Compound	Method	Result
reaction of HF with the H2Si unit of an H-terminated Si3O3 ring	MP2 (PySCF)	reaction barrier height ΔE‡ 0.771 eV
COF2-loss channel of (H3C)3Si–OCF3	CCSD(T) (PySCF, jul-cc-pV(D+d)Z)	reaction barrier height ΔE‡ 1.414 eV
the reaction of HF with H3Si-OH	CCSD(T) (PySCF, basis: def2-TZVPD)	reaction barrier height ΔE‡ 0.870 eV
the reaction of HF with F2Si in an H-capped Si3O3 ring	CCSD(T) at the basis limit	reaction barrier height ΔE‡ 1.002 eV; reaction energy -0.463 eV
CH2CHF-loss channel of F3Si–CH2CHF2	ωB97M-V (PySCF, basis: jun-cc-pV(Q+d)Z)	reaction barrier height ΔE‡ 1.279 eV
reaction between F(HO)2Si-OSiH3 and two molecules of HF	CCSD(T) at the basis limit	reaction barrier height ΔE‡ 0.136 eV; reaction energy -0.132 eV
reaction between (HO)3Si-OSi(OH)3 and HF	CCSD(T) at the basis limit	reaction barrier height ΔE‡ 0.742 eV; reaction energy -0.084 eV
reaction between F(HO)2Si-OH and HF	CCSD(T) at the basis limit	reaction barrier height ΔE‡ 0.684 eV; reaction energy -0.403 eV